r2SCAN run on 2H-WS2 (P63/mmc, no. 194), complex of an interstitial H atom and W-site Mo, 2H polytype, at the measured lattice, charge +1, atom: S with 2 W at 2.39 to 2.40 Å and 1 Mo at 2.40 Å, 2.4 Å from the defect finished: ground-state partial charge on sulfur from Bader analysis = -0.64 e, Bader charge difference Δq of S (defective minus pristine crystal) = 0.04 e
r2SCAN run on TiAl3 (I4/mmm, no. 139), interstitial S atom, energetically preferred site, S with 2 Ti and 4 Al neighbors finished: net Bader charge of sulfur = -2.25 e, volume of the S atom's Bader basin = 21.2 Å³